Calculated properties

Q: What does r2SCAN+rVV10 give for the band of the O-H stretch of hydrogen-bonded OH2 bonded to Y (one mode per cell) at the reacting site before the step Y-O-H* + HfCl4 → Y-O-HfCl3* + HCl (earlier: YCp3 binds at O-H and loses Cp as CpH, then H2O replaces the grafted group's Cp with OH, releasing CpH (twice)) on (101)-oriented alpha-cristobalite SiO2 with 4.9 Q3 Si-OH surface sites per nm² (1.6 nm² surface cell) (remark: one OH had gained or lost an atom beforehand, which the equation doesn't show)?
A: The average length of the stretching bonds is 0.991 Å and the H···O hydrogen-bond length is 1.70 Å.

Task: estimate the DFT-HSE06 result for interstitial Si in 4H-SiC (P63mc) (4H polytype, charge +1, spin 1/2, about C1 symmetry, nucleus: Si with 3 C at 1.84 to 1.86 Å and 6 Si at 2.31 to 2.36 Å, part of the defect, 2.36 Å from the atom with the most spin) (remark: this charge is never the stable one; probably depends on the cell's size; sensitive to the k-mesh; the isotropic part lacks core polarization).
Answer: ²⁹Si isotropic hyperfine coupling constant -20.8 MHz and b(²⁹Si) (A∥ = a + 2b) -2.79 MHz

Task: estimate the r2SCAN+rVV10 result for a C atom (bonded to H, 2 C and Co, and to Si of the surface) of intact adsorbed CoCp(CO)2 on pristine (010) facet of Pnma NiSi (smallest lattice constant b) (surface concentration Γ = 0.89 nm⁻²) (remark: the thin slab distorts; the surface is metastable, as it has a lower form; partly dissociated, with a bond stretched by over 18%).
Answer: bonded C–H distance 1.09 Å, minimum bond distance r_min(C–C) 1.51 Å, longest C–C bond length 1.55 Å, bonded C–Co distance 2.32 Å, d(C–Si_surf) 2.22 Å and vertical offset Δz from the highest non-H atom of the pre-adsorption surface 2.0 Å

Q: What does DFT-HSE06 give for a calcium–sulfur defect pair (Ca_{Hf}–S_{O}) in m-hafnium dioxide (charge -1, spin 1/2, on the O site with 3 Hf at a mean 2.08 Å, about C1 symmetry, nucleus: Ca with 6 O at 2.19 to 2.40 Å and 1 S at 2.90 Å, part of the defect, 2.9 Å from the atom with the most spin) (remark: this charge is never the stable one; the isotropic part lacks core polarization)?
A: The smallest-magnitude principal value of the ⁴³Ca hyperfine tensor is -1.22 MHz, the ⁴³Ca hyperfine tensor eigenvalue of intermediate absolute value is -1.25 MHz and the Ca-43 hyperfine principal value with the largest modulus is -4.07 MHz.